crystal  space group  case  method  remark  result
the gas-phase reaction CH2CCHNCH2 → CH2NCHCCH + H  -  -  PBE0-D3(BJ)  not checked against measurements  heat of reaction, ΔH, at 298 K 342.4 kJ/mol; Δ_rS(298 K, 1 bar) 119 J/(mol K)
HfO₂(1̄11) (monoclinic, hydroxylated, 2.3 terminal OH + 2.3 bridging OH + 2.3 H₂O per nm²)  -  Zr atom (in C8H26N4Zr; bonded to 4 N, and to O of the surface) of reacted Zr(NMe2)4 (turned into C8H26N4Zr (with H2 from the slab, on O)), coverage 0.76 per nm²  PBEsol ΔSCF on r2SCAN+rVV10 geometries  not checked against measurements; other products may be lower; less sure for a transition metal in a compound  zirconium 3d5/2 core-level binding energy shift relative to Zr with 4 N neighbours in gaseous Zr(NMe2)4 1.12 eV
bare Pd(111)  -  surface Pd atom (bonded to H and 9 Pd, and to Cl of the adsorbate; 0.1 Å above the adsorbate-free surface's top heavy atom) beside reacted HCl (split into Cl (on Pd) and H (on Pd)), coverage 0.95 per nm²  r2SCAN on r2SCAN+rVV10 geometries  other products may be lower  atoms-in-molecules (AIM) charge on Pd in the ground state 0.12 e; net Bader charge of the core-ionized palladium atom, core-hole charge included 0.29 e
HfSiO4  I41/amd  La on Hf's site next to P on Si's site, charge -2, C1 symmetry  r²SCAN  -  interatomic distance d_P–O from the defect P, averaged over 3 adjacent O atoms 1.565 Å; total magnetic moment (spin contribution) 0 μ_B
wurtzite GaN  P63mc  Fe on Ga's site next to In on Ga's site, charge 0, spin 5/2, about Cs symmetry, nucleus: Ga with 4 N at 1.94 to 1.95 Å, 3.15 Å from the atom with the most spin, mean of 2 alike  PBEsol on HSE06 geometries  -  nuclear quadrupole coupling constant (NQCC) of gallium-69 3.55 MHz; spin density integrated over the atom's Voronoi cell 0.013 electrons
gas-phase dissociative electron attachment e⁻ + SiF3(iPr-amd) → SiF2(iPr-amd)⁻ (rearranged) + F  -  iPr-amd: N,N'-diisopropylacetamidinato  ωB97M-V//ωB97X-D3(BJ)  not checked against measurements  reaction threshold energy from thermochemistry at 0 K 5.07 eV
CH₃NC(CH₃)N on (010)-oriented NiSi with a mixed Ni/Si terminating layer (crystal axes chosen so that b < a < c)  -  -  optB88-vdW//rev-vdW-DF2  the same calculation in rev-vdW-DF2 missed its lab check  energy of formation from CH₄(g), NH₃(g) and H₂(g) 1.80 eV
tetragonal SrTiO3  I4/mcm  Tc on Ti's site, charge +2, spin 1/2, about C1 symmetry, nucleus: Ti with 6 O at 1.89 to 2.01 Å, 3.94 Å from the atom with the most spin  r2SCAN on HSE06 geometries  hardly checked against measurements for such a metal; some of the distortion may be the host's own; in a test radical the isotropic part was over 25% off the all-electron value  A_iso(⁴⁷Ti) 0.94 MHz; ⁴⁷Ti anisotropic hyperfine coupling b (A∥ = a + 2b) 0.15 MHz